Simulation summary

LDA gives ScAu2In (space group Fm-3m) a formation enthalpy of -0.70 eV per atom.